DFT results

Within PET-OMat-S (machine-learned potential), MnFeP (manganese iron phosphide) (space group P4/nmm, No. 129) is found to have a bulk modulus K of 157 GPa.